- RbBa2Bi2O7 in #107: G0W0 from r2SCAN narrowing of the bands at the Fermi level by G0W0 from r2SCAN -8 %, occupied bandwidth by G0W0 from r2SCAN 6.93 eV, quasiparticle weight Z at the Fermi level by G0W0 from r2SCAN 0.634
- Nb3SeS3 in #11: G0W0 from r2SCAN narrowing of the bands at the Fermi level by G0W0 from r2SCAN -1 %, occupied bandwidth by G0W0 from r2SCAN 7.69 eV, quasiparticle weight Z at the Fermi level by G0W0 from r2SCAN 0.677
- Sb3Te2 in R-3m: G0W0 from r2SCAN narrowing of the bands at the Fermi level by G0W0 from r2SCAN 0.00 %, occupied bandwidth by G0W0 from r2SCAN 12.96 eV, quasiparticle weight Z at the Fermi level by G0W0 from r2SCAN 0.737
- LiHfSe2 in #164: G0W0 from r2SCAN narrowing of the bands at the Fermi level by G0W0 from r2SCAN 2 %, occupied bandwidth by G0W0 from r2SCAN 1.12 eV, quasiparticle weight Z at the Fermi level by G0W0 from r2SCAN 0.669
- Ba8Nb7O24 in P3m1: G0W0 from r2SCAN narrowing of the bands at the Fermi level by G0W0 from r2SCAN -10 %, occupied bandwidth by G0W0 from r2SCAN 1.20 eV, quasiparticle weight Z at the Fermi level by G0W0 from r2SCAN 0.586
- Bi3MgO7 in #62: G0W0 from r2SCAN narrowing of the bands at the Fermi level by G0W0 from r2SCAN -6 %, occupied bandwidth by G0W0 from r2SCAN 5.80 eV, quasiparticle weight Z at the Fermi level by G0W0 from r2SCAN 0.584
- Hg2SiF5 in #11: G0W0 from r2SCAN narrowing of the bands at the Fermi level by G0W0 from r2SCAN -8 %, occupied bandwidth by G0W0 from r2SCAN 12.88 eV, quasiparticle weight Z at the Fermi level by G0W0 from r2SCAN 0.607
- Hf3N in #182: G0W0 from r2SCAN narrowing of the bands at the Fermi level by G0W0 from r2SCAN 1 %, occupied bandwidth by G0W0 from r2SCAN 6.83 eV, quasiparticle weight Z at the Fermi level by G0W0 from r2SCAN 0.693
- WC-type zirconium monotelluride: G0W0 from r2SCAN narrowing of the bands at the Fermi level by G0W0 from r2SCAN -2 %, occupied bandwidth by G0W0 from r2SCAN 7.24 eV, quasiparticle weight Z at the Fermi level by G0W0 from r2SCAN 0.713
- CsSn6Te8 in #147: G0W0 from r2SCAN narrowing of the bands at the Fermi level by G0W0 from r2SCAN -3 %, occupied bandwidth by G0W0 from r2SCAN 4.87 eV, quasiparticle weight Z at the Fermi level by G0W0 from r2SCAN 0.689
- Hf2S3 in #12: G0W0 from r2SCAN narrowing of the bands at the Fermi level by G0W0 from r2SCAN -1 %, occupied bandwidth by G0W0 from r2SCAN 1.86 eV, quasiparticle weight Z at the Fermi level by G0W0 from r2SCAN 0.695
- IST in #71: G0W0 from r2SCAN narrowing of the bands at the Fermi level by G0W0 from r2SCAN 0.00 %, occupied bandwidth by G0W0 from r2SCAN 7.04 eV, quasiparticle weight Z at the Fermi level by G0W0 from r2SCAN 0.746
- Sb3Se4 in #12: G0W0 from r2SCAN narrowing of the bands at the Fermi level by G0W0 from r2SCAN -5 %, occupied bandwidth by G0W0 from r2SCAN 6.62 eV, quasiparticle weight Z at the Fermi level by G0W0 from r2SCAN 0.72
- In3Te2 in #166: G0W0 from r2SCAN narrowing of the bands at the Fermi level by G0W0 from r2SCAN -2 %, occupied bandwidth by G0W0 from r2SCAN 7.61 eV, quasiparticle weight Z at the Fermi level by G0W0 from r2SCAN 0.718
- LiHf3Se6 in #162: G0W0 from r2SCAN narrowing of the bands at the Fermi level by G0W0 from r2SCAN -3 %, occupied bandwidth by G0W0 from r2SCAN 0.43 eV, quasiparticle weight Z at the Fermi level by G0W0 from r2SCAN 0.646
- SnTaS2 in #194: G0W0 from r2SCAN narrowing of the bands at the Fermi level by G0W0 from r2SCAN 1 %, occupied bandwidth by G0W0 from r2SCAN 10.09 eV, quasiparticle weight Z at the Fermi level by G0W0 from r2SCAN 0.72
- PbTa3S6 in #193: G0W0 from r2SCAN narrowing of the bands at the Fermi level by G0W0 from r2SCAN -4 %, occupied bandwidth by G0W0 from r2SCAN 7.10 eV, quasiparticle weight Z at the Fermi level by G0W0 from r2SCAN 0.661